Simulation summary

According to DD-PBE0 on HSE06 geometries, Bi on Ge's site next to a vacancy of Ge in diamond-cubic Ge (Fd-3m) (at the measured lattice, charge 0, spin 1/2, about Cs symmetry, nucleus: Ge with 4 Ge at 2.45 to 2.46 Å, 4.18 Å from the atom with the most spin, mean of 2 alike) (remark: probably depends on the cell's size; sensitive to the k-mesh; rough, as it's sensitive to the k-mesh; the isotropic part lacks core polarization) has an a$_{iso}$(⁷³Ge) of -3.02 MHz and an anisotropic ⁷³Ge hyperfine coupling constant b (A∥ = a + 2b) of -1.76 MHz.